First-principles data

1. hydroxyl-terminated hexagonal La₂O₃(0001) with a surface OH density of 10.0 nm⁻², O atom (in HO2; bonded to O, and to 3 La of the surface) of the adsorbed product of the step OH* + H2O2 → OOH* + H2O, coverage = 0.83/nm2: r²SCAN ΔSCF on r²SCAN+rVV10 geometries (remark: its lab check passed, but had no case like this; one of several forms of this termination; the surface is metastable, as it has a lower form; the substrate's O line converged slowly; the product may have lower forms) initial-state contribution to the substrate-referenced oxygen 1s binding-energy shift 2.15 eV
2. chlorinated rutile TiO2(110), with 2.6 terminal Cl and 2.6 bridging Cl per nm², O atom (bonded to Ru, and to Ti of the surface; one of 2 alike) of intact adsorbed RuO4, coverage = 0.87/nm2: r²SCAN ΔSCF on r²SCAN+rVV10 geometries (remark: not checked against measurements) ΔBE_initial(O 1s) vs. O bonded to Ru in RuO₄(g) 1.24 eV
3. pristine (1̄11) facet of m-HfO₂, O atom (bonded to O and 2 Hf of the surface) of adsorbed atomic O, coverage = 0.76/nm2: r²SCAN ΔSCF on r²SCAN+rVV10 geometries (remark: its lab check passed, but had no case like this) initial-state contribution to the substrate-referenced oxygen 1s binding-energy shift 2.02 eV
4. bare Ge(100), with buckled dimers (p(2×2)), O atom (in MoO2; bonded to Mo) of the adsorbed product of the step MoO2Cl* → MoO2* + Cl* (earlier: MoO2Cl2 dissociates at its bond to Cl), coverage 0.78 per nm²: r²SCAN ΔSCF on r²SCAN+rVV10 geometries (remark: not checked against measurements; the product may have lower forms) ΔBE_initial(O 1s) vs. O bonded to Mo in MoO₂Cl₂(g) -1.11 eV